DFT results

## Y$_2$Pd$_3$AgSi$_4$ (space group P-4m2)
DFT-r2SCAN results
remark: metallic, and in good metals electrons carry most of the heat
bulk/shear modulus ratio: 2.77
longitudinal wave velocity: 5.39 km/s
v$_t$: 2.66 km/s
Debye-averaged speed of sound: 2.99 km/s
Debye temperature: 343 K
glass limit of κ$_{lat}$: 0.89 W/(m·K)

## PrAsTe (space group Pnma)
r²SCAN+rVV10 results
bulk/shear modulus ratio: 1.58
longitudinal wave velocity: 4.23 km/s
v$_t$: 2.48 km/s
Debye-averaged speed of sound: 2.75 km/s
Debye temperature: 271 K
glass limit of κ$_{lat}$: 0.56 W/(m·K)

## C3H4LiN7O (space group P-1)
r²SCAN+rVV10 results
bulk/shear modulus ratio: 3.03
longitudinal wave velocity: 5.22 km/s
v$_t$: 2.50 km/s
Debye-averaged speed of sound: 2.81 km/s
Debye temperature: 393 K
glass limit of κ$_{lat}$: 1.3 W/(m·K)

## RbZn$_4$As$_3$ (space group P4/mmm)
DFT-r2SCAN results
bulk/shear modulus ratio: 1.77
longitudinal wave velocity: 3.55 km/s
v$_t$: 2.02 km/s
Debye-averaged speed of sound: 2.24 km/s
Debye temperature: 237 K
glass limit of κ$_{lat}$: 0.53 W/(m·K)